Relaxed structures from a DFT study of F on O's site next to Mg on Al's site in Al2O3 (C2/m)

They can include metastable forms and reference structures, such as a clean host or a free molecule. Learned potentials proposed many of the starting structures, and made any amorphous part.

A periodic cell (Al75FMgO113, charge -2), relaxed in DD-r2SCAN (33.2% exact exchange):
190
Lattice="1.3586 11.5454 -5.41 -10.3475 5.7727 -5.41 3.1359 7.2159 10.82" pbc="T T T"
Al -8.346 14.434 -9.226
Al -8.337 17.326 -9.224
O -7.931 11.543 -7.515
O -7.945 14.434 -7.521
O -7.939 17.322 -7.523
Al -5.22 13.003 -7.007
Al -5.158 15.882 -7.016
O -4.244 14.435 -6.729
O -4.342 11.62 -6.567
Al -8.196 10.084 -6.404
Al -8.261 12.984 -6.391
Al -2.408 14.418 -6.396
Al -8.253 15.877 -6.397
Al -2.512 11.552 -6.333
O -6.404 10.1 -5.77
O -6.478 13.024 -5.757
O -6.439 15.879 -5.774
O -6.422 18.751 -5.79
O -0.615 11.617 -5.7
O -8.411 8.652 -5.057
O -2.557 15.874 -5.052
O -2.557 10.19 -4.969
O -8.411 11.543 -5.044
O -2.581 13.032 -5.028
O -8.427 14.447 -5.038
Al -6.577 8.663 -4.471
Al -6.583 11.52 -4.454
Al -6.549 20.166 -4.454
Al -6.598 5.786 -4.435
Al -0.754 10.093 -4.394
Al -0.742 12.977 -4.419
Al -6.613 14.421 -4.42
Al -6.587 17.304 -4.426
O -4.739 8.652 -4.119
O 1.078 10.114 -4.052
O 1.089 13.003 -4.08
O -4.785 14.428 -4.093
O -4.758 17.3 -4.106
O -4.79 11.544 -4.025
Al -3.832 7.195 -3.807
Al -3.84 10.107 -3.779
Al -3.856 12.986 -3.8
Al -3.836 15.858 -3.817
O -6.742 21.559 -3.377
O -6.918 4.337 -3.295
O -6.897 7.228 -3.299
O -6.911 10.089 -3.306
O -1.05 11.559 -3.253
O -6.925 12.978 -3.301
O -1.049 14.439 -3.298
O -6.91 15.869 -3.295
O -6.871 18.734 -3.311
O -1.088 8.655 -3.235
O -3.45 4.318 -2.117
O -3.452 7.208 -2.106
O -3.445 10.096 -2.088
O -3.441 12.988 -2.112
O -3.445 15.872 -2.125
O -3.448 18.763 -2.116
Al -0.63 5.742 -1.587
Al -6.498 7.22 -1.615
Al -0.656 8.653 -1.569
Al -6.505 10.104 -1.622
Al -0.654 11.549 -1.575
Al -6.509 12.985 -1.616
Al -0.654 14.436 -1.605
Al -6.502 15.884 -1.604
Al -0.65 17.326 -1.612
Al -6.514 18.788 -1.603
Al -6.588 21.721 -1.611
O 0.295 4.297 -1.304
O -5.579 5.773 -1.313
O 0.271 7.206 -1.289
O -5.572 8.662 -1.328
O 0.271 10.102 -1.286
O -5.576 11.546 -1.321
O 0.277 12.996 -1.307
O -5.576 14.432 -1.335
O 0.28 15.881 -1.328
O -5.576 17.33 -1.324
O -5.602 20.239 -1.319
Al -3.749 5.763 -0.99
Al -3.754 8.654 -0.976
Al -3.757 11.546 -0.976
Al 2.102 12.993 -0.994
Al -3.751 14.429 -0.991
Al -3.752 17.321 -0.993
Al -3.787 20.22 -0.994
O -1.94 2.895 -0.373
O -1.929 5.761 -0.366
O -7.793 10.106 -0.41
O -1.944 11.54 -0.352
O -7.798 12.987 -0.406
O -1.945 14.427 -0.384
O -1.938 17.32 -0.391
O -1.94 8.651 -0.342
O 1.955 14.416 0.343
O -3.902 15.887 0.349
O -3.899 7.197 0.362
O -3.913 10.096 0.374
O 1.94 11.545 0.367
O -3.914 12.986 0.355
O -3.916 18.758 0.359
O -3.915 21.644 0.37
Al -2.09 4.32 0.973
Al -2.093 7.213 0.99
Al -2.11 10.106 1.005
Al -7.936 11.538 0.991
Al -2.103 12.991 0.997
Al -2.099 15.868 0.984
Al -2.107 18.776 0.977
O -0.274 15.822 1.246
O -0.285 18.807 1.223
O -0.268 4.334 1.316
O -0.271 7.212 1.32
O -6.078 8.619 1.262
O -0.283 10.102 1.322
O -6.1 11.546 1.28
O -0.278 12.97 1.29
O -6.082 14.451 1.268
O -6.105 17.313 1.313
O -6.112 20.186 1.366
Al 0.669 2.892 1.593
Al 0.667 5.772 1.608
Al -5.176 7.19 1.599
Al 0.646 8.662 1.609
Al -5.214 10.089 1.602
Al 0.656 11.542 1.607
Al -5.197 12.992 1.602
Al 0.673 14.402 1.584
Al -5.169 15.879 1.599
Al 0.547 17.319 1.591
Al -5.181 18.755 1.612
O -2.411 5.768 2.106
O -2.411 8.654 2.122
O -2.413 11.549 2.121
O -2.422 14.424 2.095
O -2.345 17.334 2.094
O -2.427 20.215 2.109
O 1.125 14.344 3.238
O 1.054 2.888 3.288
O 1.031 5.777 3.309
O 1.038 8.669 3.298
O -4.785 10.094 3.285
O 1.039 11.534 3.3
O -4.78 12.983 3.286
O -4.808 15.852 3.293
O 0.314 17.348 3.305
O 1.022 20.171 3.301
F 2.573 17.276 3.401
Al -2.026 8.681 3.819
Al -2.016 11.609 3.816
Al -1.993 14.604 3.817
Al -1.743 17.193 3.774
O -1.086 7.23 4.077
O -1.104 10.133 4.099
O -6.871 11.545 4.124
O -1.097 13.059 4.09
O -6.968 14.364 4.091
Al 0.746 4.324 4.43
Al 0.738 7.225 4.435
Al 0.726 10.111 4.432
Al -5.109 11.545 4.415
Al 0.739 13.005 4.423
Al -5.135 14.405 4.417
Mg 0.759 15.845 4.469
O -3.316 8.669 5.041
O 2.564 10.1 5.039
O -3.3 11.547 5.052
O 2.571 12.95 5.058
O -3.313 14.413 5.06
O 2.649 15.809 5.215
O 0.566 5.769 5.83
O 0.582 8.671 5.767
O 0.579 11.522 5.776
O -5.272 12.991 5.784
O 0.591 14.318 5.831
Al 2.436 8.686 6.367
Al -3.467 10.11 6.394
Al 2.409 11.554 6.396
Al 2.402 14.434 6.425
O -1.638 10.103 6.729
O -1.646 12.975 6.74
Al -0.7 8.663 7.007
Al -0.702 11.542 7.006
O 2.204 7.288 7.443
O 2.104 10.109 7.52
O 2.111 12.968 7.547
Al 2.379 7.117 9.192
Al 2.499 10.06 9.22

A periodic cell (Al75FMgO113), relaxed in r2SCAN:
190
Lattice="1.3651 11.64 -5.4524 -10.4439 5.82 -5.4524 3.1743 7.275 10.9047" pbc="T T T"
Al -8.412 17.458 -9.292
O -8.019 11.634 -7.585
O -8.009 14.547 -7.586
O -8.002 17.456 -7.583
Al -5.197 13.094 -7.064
Al -5.198 16.007 -7.062
O -4.274 11.63 -6.781
O -4.264 14.549 -6.789
Al -8.321 13.093 -6.45
Al -2.418 14.543 -6.452
Al -8.32 16.004 -6.45
Al -8.339 10.181 -6.443
O -6.5 10.183 -5.815
O -0.592 11.611 -5.819
O -6.491 13.098 -5.82
O -6.493 16.002 -5.814
O -6.497 18.916 -5.807
O -8.479 8.72 -5.093
O -2.587 10.171 -5.089
O -8.473 11.657 -5.095
O -2.6 13.066 -5.1
O -8.489 14.548 -5.085
O -2.649 16.027 -5.128
Al -6.656 5.82 -4.452
Al -6.658 8.731 -4.458
Al -0.746 10.178 -4.466
Al -6.649 11.643 -4.459
Al -0.756 13.083 -4.454
Al -6.655 14.548 -4.455
Al -6.658 17.462 -4.451
Al -6.661 20.372 -4.45
O -4.819 8.731 -4.128
O 1.099 10.179 -4.131
O -4.817 11.641 -4.127
O 1.101 13.094 -4.123
O -4.821 14.541 -4.122
O -4.825 17.468 -4.12
Al -3.888 16.001 -3.86
Al -3.882 7.275 -3.835
Al -3.879 10.186 -3.846
Al -3.868 13.094 -3.84
O -6.969 4.364 -3.319
O -6.974 7.278 -3.322
O -1.064 8.724 -3.329
O -6.979 10.189 -3.321
O -1.062 11.61 -3.323
O -6.976 13.095 -3.317
O -1.125 14.433 -3.273
O -6.973 16.005 -3.319
O -6.978 18.919 -3.315
O -6.974 21.828 -3.316
O -3.453 4.37 -2.135
O -3.499 7.286 -2.125
O -3.487 10.193 -2.137
O -3.493 13.092 -2.126
O -3.46 16.02 -2.147
O -3.459 18.909 -2.135
Al -0.671 5.828 -1.601
Al -6.58 7.279 -1.614
Al -0.641 8.738 -1.636
Al -6.578 10.192 -1.613
Al -0.658 11.64 -1.62
Al -6.564 13.101 -1.612
Al -0.67 14.519 -1.615
Al -6.573 16.007 -1.613
Al -6.574 18.917 -1.61
Al -6.566 21.823 -1.61
Al -0.621 17.466 -1.469
O 0.272 15.995 -1.351
O 0.253 4.361 -1.309
O -5.639 5.831 -1.33
O 0.28 7.281 -1.319
O -5.644 8.736 -1.318
O 0.286 10.189 -1.325
O -5.638 11.642 -1.318
O 0.288 13.082 -1.299
O -5.627 14.558 -1.326
O -5.634 17.463 -1.326
O -5.625 20.367 -1.328
Al -3.795 5.811 -0.981
Al -3.809 8.746 -1.014
Al -3.796 11.647 -0.999
Al 2.121 13.087 -0.99
Al -3.784 14.555 -1.007
Al -3.801 17.459 -0.999
Al -3.784 20.37 -0.997
O -1.972 2.792 -0.427
O -1.961 5.931 -0.361
O -1.949 8.77 -0.397
O -7.862 10.19 -0.357
O -1.956 11.646 -0.369
O -7.854 13.103 -0.358
O -1.957 14.554 -0.356
O -1.967 17.459 -0.347
O -3.934 7.287 0.398
O -3.947 10.189 0.363
O 1.961 11.638 0.37
O -3.947 13.096 0.367
O 1.954 14.558 0.371
O -3.95 16.007 0.36
O -3.949 18.914 0.364
O -3.941 21.819 0.362
Mg -2.081 4.293 0.943
Al -2.075 7.379 0.869
Al -2.113 10.217 0.988
Al -8.019 11.641 1.003
Al -2.118 13.103 0.996
Al -2.127 15.998 1.012
Al -2.127 18.918 1.012
O -0.285 7.266 1.346
O -6.185 8.737 1.329
O -0.272 10.189 1.319
O -6.178 11.642 1.328
O -0.277 13.098 1.331
O -6.176 14.548 1.323
O -0.277 16.01 1.314
O -6.179 17.459 1.321
O -0.281 18.902 1.306
O -6.176 20.37 1.322
O -0.186 4.379 1.386
Al 0.685 2.907 1.627
Al 0.709 5.826 1.627
Al -5.255 7.282 1.615
Al 0.664 8.733 1.614
Al -5.24 10.188 1.611
Al 0.666 11.644 1.612
Al -5.238 13.096 1.615
Al 0.661 14.553 1.615
Al -5.243 16.005 1.612
Al 0.668 17.459 1.626
Al -5.244 18.913 1.613
Al -5.233 21.822 1.61
O -2.409 8.732 2.106
O -2.431 11.647 2.133
O -2.436 14.55 2.139
O -2.441 17.457 2.137
O -2.429 20.37 2.131
F -2.467 5.919 2.265
O 1.088 2.897 3.339
O 1.086 5.839 3.343
O 1.068 8.735 3.319
O -4.827 10.181 3.317
O 1.066 11.643 3.32
O -4.826 13.091 3.319
O 1.06 14.551 3.322
O -4.842 16.007 3.318
O 1.062 17.453 3.326
O 1.035 20.35 3.303
Al -2.034 8.741 3.823
Al -2.03 11.643 3.842
Al -2.029 14.547 3.846
Al -2.037 17.455 3.844
O -1.081 7.289 4.119
O -1.091 10.187 4.119
O -6.988 11.634 4.125
O -1.09 13.094 4.13
O -6.979 14.536 4.119
O -1.094 16.002 4.127
Al 0.766 4.36 4.452
Al 0.771 7.288 4.465
Al 0.752 10.19 4.456
Al -5.149 11.64 4.455
Al 0.749 13.096 4.458
Al -5.15 14.547 4.456
Al 0.747 16.003 4.462
Al 0.745 18.913 4.457
O -3.317 8.723 5.08
O 2.581 10.186 5.085
O -3.32 11.636 5.088
O 2.581 13.096 5.09
O -3.319 14.545 5.088
O 2.584 15.995 5.085
O 0.584 5.822 5.819
O 0.59 8.728 5.814
O 0.592 11.639 5.817
O -5.308 13.088 5.817
O 0.588 14.546 5.822
Al -3.477 10.189 6.449
Al 2.424 14.545 6.447
Al 2.427 8.73 6.453
Al 2.423 11.639 6.454
O -1.638 10.186 6.768
O -1.64 13.092 6.777
Al -0.712 8.724 7.054
Al -0.698 11.64 7.068
O 2.107 7.274 7.588
O 2.116 10.181 7.579
O 2.113 13.096 7.59
Al 2.511 7.27 9.298
Al 2.51 10.164 9.289

A periodic cell (Al75FMgO113, charge -2), relaxed in r2SCAN:
190
Lattice="1.3651 11.64 -5.4524 -10.4439 5.82 -5.4524 3.1743 7.275 10.9047" pbc="T T T"
Al -8.429 14.552 -9.298
Al -8.421 17.468 -9.297
O -8.008 11.637 -7.574
O -8.023 14.552 -7.58
O -8.017 17.464 -7.582
Al -5.27 13.109 -7.061
Al -5.209 16.012 -7.07
O -4.287 14.554 -6.781
O -4.387 11.712 -6.621
Al -8.276 10.167 -6.455
Al -2.542 11.646 -6.384
Al -8.34 13.091 -6.443
Al -2.436 14.537 -6.447
Al -8.332 16.008 -6.449
O -6.468 10.182 -5.816
O -6.541 13.131 -5.803
O -6.502 16.01 -5.819
O -6.485 18.905 -5.835
O -0.625 11.714 -5.744
O -8.49 8.724 -5.096
O -8.489 11.638 -5.083
O -2.609 13.138 -5.068
O -8.506 14.565 -5.077
O -2.584 16.004 -5.092
O -2.583 10.274 -5.007
Al -6.661 5.834 -4.469
Al -6.64 8.733 -4.504
Al -6.645 11.615 -4.486
Al -0.753 13.083 -4.451
Al -6.675 14.54 -4.453
Al -6.65 17.446 -4.458
Al -6.611 20.331 -4.487
Al -0.764 10.176 -4.426
O -4.784 8.723 -4.156
O 1.084 10.197 -4.085
O -4.836 11.639 -4.059
O 1.094 13.109 -4.113
O -4.832 14.546 -4.126
O -4.804 17.442 -4.139
Al -3.871 7.253 -3.838
Al -3.879 10.19 -3.81
Al -3.895 13.093 -3.831
Al -3.875 15.988 -3.848
O -6.805 21.735 -3.402
O -6.981 4.372 -3.32
O -6.96 7.287 -3.324
O -1.1 8.726 -3.259
O -6.973 10.171 -3.331
O -1.062 11.654 -3.277
O -6.987 13.085 -3.327
O -1.061 14.557 -3.323
O -6.974 15.999 -3.32
O -6.934 18.888 -3.336
O -3.483 4.353 -2.134
O -3.486 7.268 -2.124
O -3.479 10.178 -2.106
O -3.474 13.094 -2.13
O -3.478 16.002 -2.143
O -3.481 18.916 -2.133
Al -0.636 5.79 -1.599
Al -6.556 7.279 -1.627
Al -0.662 8.725 -1.58
Al -6.563 10.187 -1.634
Al -0.659 11.643 -1.587
Al -6.566 13.091 -1.628
Al -0.66 14.555 -1.617
Al -6.559 16.014 -1.616
Al -0.656 17.468 -1.624
Al -6.571 18.942 -1.615
Al -6.645 21.898 -1.622
O 0.296 4.334 -1.314
O -5.629 5.82 -1.323
O 0.273 7.265 -1.298
O -5.622 8.733 -1.338
O 0.273 10.185 -1.296
O -5.627 11.64 -1.331
O 0.279 13.103 -1.316
O -5.626 14.55 -1.344
O 0.281 16.011 -1.338
O -5.626 17.471 -1.333
O -5.652 20.404 -1.329
Al -3.783 5.81 -1
Al -3.788 8.725 -0.986
Al -3.791 11.64 -0.985
Al 2.119 13.1 -1.003
Al -3.785 14.546 -1
Al -3.786 17.463 -1.003
Al -3.822 20.386 -1.003
O -1.959 2.919 -0.376
O -1.947 5.809 -0.37
O -7.862 10.189 -0.413
O -1.962 11.634 -0.355
O -7.868 13.094 -0.41
O -1.963 14.545 -0.388
O -1.956 17.462 -0.395
O -1.958 8.722 -0.345
O 1.973 14.534 0.346
O -3.933 7.256 0.365
O -3.947 10.178 0.378
O 1.958 11.64 0.371
O -3.948 13.092 0.358
O -3.935 16.017 0.352
O -3.949 18.911 0.362
O -3.948 21.822 0.373
Al -2.108 4.356 0.982
Al -2.11 7.272 0.999
Al -2.128 10.189 1.014
Al -8.005 11.633 1.001
Al -2.12 13.098 1.007
Al -2.117 15.998 0.993
Al -2.125 18.93 0.987
O -0.287 18.96 1.233
O -0.27 4.37 1.326
O -0.273 7.272 1.33
O -6.13 8.69 1.272
O -0.285 10.185 1.331
O -6.153 11.641 1.29
O -0.28 13.077 1.299
O -6.134 14.57 1.278
O -0.276 15.952 1.256
O -6.157 17.456 1.323
O -6.164 20.351 1.376
Al 0.674 2.915 1.605
Al 0.673 5.82 1.62
Al -5.222 7.249 1.611
Al 0.652 8.734 1.621
Al -5.259 10.172 1.615
Al 0.661 11.637 1.62
Al -5.243 13.099 1.614
Al 0.679 14.52 1.596
Al -5.214 16.009 1.611
Al 0.553 17.46 1.603
Al -5.225 18.909 1.625
O -2.43 5.816 2.123
O -2.43 8.725 2.139
O -2.432 11.644 2.139
O -2.44 14.543 2.112
O -2.366 17.475 2.11
O -2.446 20.38 2.127
O 1.067 2.911 3.312
O 1.043 5.824 3.334
O 1.049 8.74 3.323
O -4.824 10.176 3.31
O 1.05 11.628 3.326
O -4.818 13.09 3.311
O 1.135 14.462 3.263
O -4.848 15.983 3.318
O 0.324 17.487 3.331
O 1.034 20.337 3.326
F 2.6 17.419 3.429
Al -2.038 8.752 3.85
Al -2.028 11.704 3.846
Al -2.004 14.725 3.847
Al -1.762 17.331 3.804
O -1.091 7.289 4.109
O -1.11 10.216 4.132
O -1.103 13.166 4.123
O -7.025 14.483 4.123
O -6.927 11.64 4.157
Al -5.15 11.64 4.448
Al 0.757 4.359 4.463
Al 0.749 7.285 4.468
Al 0.736 10.193 4.465
Al 0.748 13.112 4.456
Al -5.176 14.524 4.45
Mg 0.77 15.974 4.504
O -3.34 8.74 5.08
O 2.592 10.182 5.078
O -3.325 11.642 5.091
O 2.597 13.057 5.096
O -3.338 14.533 5.099
O 2.678 15.937 5.256
O 0.593 8.742 5.813
O 0.59 11.616 5.822
O -5.312 13.098 5.829
O 0.577 5.816 5.874
O 0.603 14.436 5.878
Al 2.464 8.758 6.418
Al -3.491 10.192 6.446
Al 2.437 11.649 6.447
Al 2.43 14.552 6.477
O -1.646 10.185 6.781
O -1.654 13.081 6.792
Al -0.701 8.733 7.062
Al -0.703 11.636 7.061
O 2.232 7.349 7.502
O 2.131 10.192 7.579
O 2.138 13.075 7.607
Al 2.412 7.177 9.265
Al 2.531 10.144 9.292

A periodic cell (Al75FMgO113, charge +1, net moment 1 μB), relaxed in HSEsol:
190
Lattice="1.3619 11.5756 -5.4215 -10.3569 5.7878 -5.4215 3.1357 7.2347 10.8429" pbc="T T T"
Al -8.338 17.363 -9.233
O -7.948 11.568 -7.539
O -7.932 14.469 -7.541
O -7.93 17.365 -7.538
Al -5.161 13.024 -7.025
Al -5.158 15.92 -7.022
O -4.235 11.571 -6.732
O -4.227 14.469 -6.739
Al -8.27 10.125 -6.407
Al -8.253 13.021 -6.415
Al -2.402 14.464 -6.413
Al -8.25 15.914 -6.412
O -6.447 10.126 -5.776
O -0.577 11.536 -5.806
O -6.442 13.022 -5.782
O -6.44 15.917 -5.777
O -6.432 18.813 -5.769
O -8.41 8.67 -5.068
O -2.558 10.123 -5.069
O -8.414 11.582 -5.069
O -8.425 14.468 -5.063
O -2.607 15.915 -5.074
O -2.557 13.017 -5.039
Al -0.726 12.926 -4.532
Al -6.6 5.788 -4.424
Al -6.597 8.682 -4.433
Al -0.734 10.095 -4.446
Al -6.605 11.574 -4.437
Al -6.615 14.467 -4.435
Al -6.606 17.365 -4.427
Al -6.596 20.259 -4.426
O -4.773 8.684 -4.104
O 1.093 10.126 -4.111
O -4.781 11.57 -4.101
O 1.07 13.046 -4.082
O -4.794 14.461 -4.098
O -4.785 17.375 -4.093
Al -3.841 7.234 -3.814
Al -3.837 10.128 -3.825
Al -3.86 13.017 -3.823
Al -3.873 15.915 -3.837
O -6.922 4.342 -3.3
O -6.923 7.24 -3.301
O -1.062 8.669 -3.315
O -6.934 10.13 -3.303
O -1.041 11.55 -3.326
O -6.934 13.02 -3.305
O -6.929 15.916 -3.305
O -6.93 18.814 -3.301
O -6.924 21.705 -3.304
O -1.033 14.343 -3.223
O -3.416 4.345 -2.106
O -3.462 7.251 -2.111
O -3.436 10.148 -2.126
O -3.398 13.05 -2.132
O -3.386 15.912 -2.143
O -3.41 18.799 -2.12
Al -0.662 5.799 -1.608
Al -6.521 7.243 -1.603
Al -0.638 8.687 -1.63
Al -6.515 10.142 -1.608
Al -0.66 11.565 -1.623
Al -6.523 13.03 -1.61
Al -6.53 15.916 -1.609
Al -6.52 18.805 -1.605
Al -6.515 21.692 -1.607
Al -0.63 14.445 -1.456
Al -0.623 17.382 -1.466
O 0.241 4.335 -1.287
O -5.59 5.796 -1.313
O 0.279 7.242 -1.315
O -5.59 8.693 -1.311
O 0.283 10.132 -1.327
O -5.574 11.592 -1.329
O 0.292 13.002 -1.302
O -5.577 14.476 -1.333
O 0.276 15.916 -1.347
O -5.578 17.355 -1.331
O -5.575 20.246 -1.325
Al -3.767 5.793 -0.98
Al -3.772 8.706 -1.009
Al -3.751 11.587 -0.991
Al 2.125 13.012 -0.974
Al -3.764 14.48 -0.985
Al -3.762 17.364 -0.989
Al -3.751 20.255 -0.989
O -1.951 2.764 -0.404
O -1.944 5.911 -0.37
O -1.933 8.728 -0.393
O -7.79 10.137 -0.354
O -1.935 11.593 -0.365
O -7.793 13.028 -0.356
O -1.953 14.477 -0.323
O -1.949 17.356 -0.337
O -3.902 7.241 0.392
O -3.913 10.138 0.353
O 1.942 11.579 0.36
O -3.918 13.027 0.351
O 1.936 14.478 0.36
O -3.923 15.918 0.351
O -3.918 18.806 0.357
O -3.912 21.699 0.355
Mg -2.043 4.325 0.862
Al -2.062 7.349 0.863
Al -2.097 10.162 0.982
Al -7.955 11.574 0.99
Al -2.109 13.027 1.011
Al -2.12 15.918 1.028
Al -2.112 18.819 1.006
O -0.289 7.223 1.34
O -6.133 8.69 1.323
O -0.274 10.135 1.31
O -6.129 11.576 1.315
O -0.276 13.033 1.316
O -6.131 14.466 1.312
O -0.277 15.912 1.301
O -6.135 17.363 1.312
O -0.279 18.796 1.304
O -6.13 20.258 1.314
O -0.204 4.339 1.403
Al 0.708 2.895 1.626
Al 0.699 5.794 1.623
Al -5.209 7.244 1.61
Al 0.656 8.685 1.607
Al -5.192 10.132 1.605
Al 0.661 11.581 1.605
Al -5.197 13.022 1.605
Al 0.67 14.471 1.621
Al -5.207 15.916 1.604
Al 0.664 17.357 1.611
Al -5.203 18.809 1.603
Al -5.19 21.702 1.601
O -2.402 8.687 2.091
O -2.425 11.583 2.121
O -2.437 14.471 2.135
O -2.434 17.366 2.129
O -2.423 20.26 2.118
F -2.444 5.874 2.241
O 1.081 2.88 3.329
O 1.077 5.805 3.326
O 1.061 8.687 3.304
O -4.78 10.122 3.301
O 1.058 11.578 3.304
O -4.792 13.017 3.303
O 1.06 14.467 3.313
O -4.814 15.917 3.304
O 1.054 17.347 3.303
O 1.023 20.236 3.301
Al -2.03 8.698 3.801
Al -2.025 11.581 3.825
Al -2.022 14.467 3.832
Al -2.033 17.36 3.828
O -1.08 7.255 4.093
O -1.091 10.133 4.098
O -6.938 11.56 4.097
O -1.086 13.023 4.106
O -6.938 14.448 4.109
O -1.091 15.916 4.103
Al 0.773 4.343 4.434
Al 0.757 7.25 4.441
Al 0.737 10.134 4.433
Al -5.114 11.57 4.432
Al 0.738 13.018 4.438
Al -5.114 14.463 4.433
Al 0.735 15.906 4.439
Al 0.723 18.788 4.414
O -3.296 8.674 5.06
O 2.555 10.126 5.06
O -3.304 11.578 5.068
O 2.559 13.017 5.063
O -3.302 14.466 5.069
O 2.56 15.905 5.059
O 0.572 5.785 5.776
O 0.576 8.678 5.779
O 0.579 11.572 5.782
O -5.286 13.026 5.786
O 0.577 14.465 5.783
Al 2.398 8.681 6.407
Al -3.46 10.135 6.413
Al 2.396 11.571 6.411
Al 2.399 14.457 6.404
O -1.634 10.131 6.741
O -1.635 13.019 6.747
Al -0.712 8.675 7.019
Al -0.695 11.575 7.036
O 2.074 7.231 7.532
O 2.082 10.121 7.533
O 2.078 13.019 7.538
Al 2.491 7.216 9.222
Al 2.479 10.103 9.23

A periodic cell (Al75FMgO113), relaxed in HSEsol:
190
Lattice="1.3619 11.5756 -5.4215 -10.3569 5.7878 -5.4215 3.1357 7.2347 10.8429" pbc="T T T"
Al -8.327 14.467 -9.24
Al -8.331 17.361 -9.237
O -7.941 11.57 -7.539
O -7.931 14.466 -7.539
O -7.923 17.359 -7.537
Al -5.151 13.022 -7.026
Al -5.153 15.919 -7.024
O -4.223 14.469 -6.751
O -4.233 11.565 -6.744
Al -8.267 10.125 -6.404
Al -8.249 13.02 -6.412
Al -2.391 14.462 -6.412
Al -8.248 15.915 -6.411
O -6.442 10.126 -5.778
O -0.58 11.546 -5.782
O -6.433 13.026 -5.783
O -6.435 15.914 -5.777
O -6.439 18.811 -5.769
O -8.408 8.671 -5.069
O -2.562 10.114 -5.065
O -8.401 11.592 -5.071
O -2.574 12.993 -5.075
O -8.418 14.468 -5.061
O -2.622 15.937 -5.102
Al -6.599 5.787 -4.43
Al -6.601 8.682 -4.436
Al -0.735 10.121 -4.444
Al -6.592 11.578 -4.437
Al -0.745 13.009 -4.433
Al -6.599 14.467 -4.433
Al -6.602 17.365 -4.429
Al -6.605 20.26 -4.428
O -4.776 8.683 -4.104
O 1.096 10.123 -4.106
O -4.774 11.576 -4.102
O 1.098 13.022 -4.098
O -4.779 14.459 -4.097
O -4.783 17.371 -4.095
Al -3.843 7.235 -3.811
Al -3.84 10.13 -3.822
Al -3.828 13.021 -3.815
Al -3.851 15.911 -3.836
O -6.919 4.34 -3.303
O -6.924 7.238 -3.307
O -1.058 8.675 -3.314
O -6.929 10.132 -3.306
O -1.057 11.545 -3.308
O -6.927 13.022 -3.303
O -1.122 14.351 -3.258
O -6.923 15.916 -3.304
O -6.928 18.814 -3.3
O -6.925 21.707 -3.301
O -3.416 4.346 -2.119
O -3.463 7.245 -2.108
O -3.451 10.136 -2.12
O -3.457 13.02 -2.11
O -3.424 15.932 -2.132
O -3.423 18.805 -2.12
Al -0.668 5.795 -1.594
Al -6.532 7.239 -1.607
Al -0.638 8.69 -1.629
Al -6.53 10.135 -1.607
Al -0.656 11.576 -1.613
Al -6.516 13.028 -1.605
Al -0.667 14.438 -1.609
Al -6.525 15.919 -1.606
Al -6.526 18.813 -1.603
Al -6.518 21.702 -1.604
Al -0.616 17.371 -1.462
O 0.252 4.337 -1.302
O -5.594 5.8 -1.324
O 0.279 7.241 -1.313
O -5.6 8.687 -1.311
O 0.285 10.133 -1.319
O -5.594 11.577 -1.312
O 0.287 13.009 -1.293
O -5.583 14.478 -1.32
O 0.272 15.905 -1.347
O -5.59 17.366 -1.321
O -5.581 20.254 -1.322
Al -3.765 5.78 -0.973
Al -3.778 8.697 -1.004
Al -3.766 11.582 -0.99
Al 2.106 13.015 -0.982
Al -3.755 14.474 -0.998
Al -3.771 17.363 -0.991
Al -3.755 20.257 -0.989
O -1.955 2.774 -0.421
O -1.946 5.899 -0.355
O -1.933 8.723 -0.391
O -7.8 10.134 -0.351
O -1.94 11.583 -0.363
O -7.792 13.031 -0.351
O -1.941 14.474 -0.351
O -1.952 17.363 -0.342
O -3.906 7.247 0.393
O -3.918 10.132 0.357
O 1.945 11.574 0.364
O -3.918 13.024 0.361
O 1.937 14.477 0.364
O -3.922 15.919 0.354
O -3.92 18.809 0.357
O -3.913 21.698 0.356
Mg -2.065 4.268 0.937
Al -2.06 7.337 0.866
Al -2.097 10.16 0.979
Al -7.959 11.577 0.994
Al -2.103 13.03 0.987
Al -2.112 15.909 1.003
Al -2.112 18.814 1.003
O -0.283 7.225 1.341
O -6.14 8.69 1.323
O -0.271 10.132 1.313
O -6.133 11.578 1.323
O -0.277 13.025 1.324
O -6.13 14.468 1.317
O -0.276 15.922 1.306
O -6.134 17.362 1.314
O -0.28 18.797 1.298
O -6.13 20.257 1.315
O -0.183 4.354 1.382
Al 0.684 2.89 1.62
Al 0.708 5.794 1.621
Al -5.215 7.242 1.607
Al 0.662 8.685 1.608
Al -5.198 10.132 1.605
Al 0.663 11.58 1.605
Al -5.196 13.023 1.608
Al 0.657 14.472 1.607
Al -5.201 15.916 1.605
Al 0.665 17.362 1.619
Al -5.203 18.808 1.606
O -2.399 8.685 2.092
O -2.422 11.582 2.117
O -2.427 14.469 2.123
O -2.432 17.36 2.12
O -2.421 20.258 2.116
F -2.451 5.893 2.25
O 1.084 2.88 3.324
O 1.081 5.806 3.328
O 1.064 8.688 3.305
O -4.787 10.124 3.302
O 1.061 11.578 3.305
O -4.786 13.018 3.304
O 1.054 14.47 3.306
O -4.802 15.918 3.303
O 1.057 17.356 3.31
O 1.028 20.237 3.288
Al -2.027 8.694 3.8
Al -2.024 11.579 3.817
Al -2.023 14.466 3.821
Al -2.032 17.358 3.819
O -1.077 7.251 4.095
O -1.088 10.131 4.095
O -6.941 11.57 4.1
O -1.088 13.022 4.105
O -6.931 14.455 4.093
O -1.092 15.914 4.101
Al 0.754 4.336 4.429
Al 0.76 7.248 4.443
Al 0.74 10.134 4.434
Al -5.116 11.575 4.433
Al 0.737 13.023 4.436
Al -5.116 14.466 4.433
Al 0.735 15.914 4.44
Al 0.733 18.808 4.434
O -3.298 8.675 5.055
O 2.556 10.13 5.061
O -3.3 11.571 5.063
O 2.555 13.023 5.065
O -3.3 14.465 5.063
O 2.558 15.906 5.06
O 0.57 5.79 5.781
O 0.578 8.681 5.778
O 0.579 11.575 5.781
O -5.276 13.015 5.78
O 0.575 14.465 5.785
Al 2.4 8.682 6.414
Al -3.46 10.132 6.41
Al 2.396 11.575 6.415
Al 2.397 14.464 6.408
O -1.634 10.13 6.731
O -1.636 13.02 6.74
Al -0.712 8.675 7.016
Al -0.698 11.575 7.031
O 2.073 7.233 7.541
O 2.083 10.125 7.532
O 2.08 13.023 7.544
Al 2.475 7.229 9.242
Al 2.476 10.107 9.234
